First-principles data

Zn₆N (space group #162)
functional: GGA-PBEsol
calculated electronic band gap: 0.00 eV

C₂HgN₂Se₂ (space group #12)
functional: DD-PBE0
calculated electronic band gap: 3.68 eV

cubic pyrochlore Ca₂Ta₂O₇
functional: HSE
calculated electronic band gap: 3.77 eV

Zr₅Ta (space group #189)
functional: DFT-LDA
calculated electronic band gap: 0.00 eV

SbNO2Cl6 (space group Cmmm)
functional: HSE06+D3(BJ)
calculated electronic band gap: 1.90 eV

InGa₂AlP₄ (space group #82)
functional: HSE
calculated electronic band gap: 2.35 eV

MnIrCoPb (space group #216), at the lattice parameters of MnIrCoGe
functional: HSE
calculated electronic band gap: 0.00 eV

Cr₂FeGaN (space group #123), +2.4% equibiaxial strain in (001)
functional: HSE
calculated electronic band gap: 0.00 eV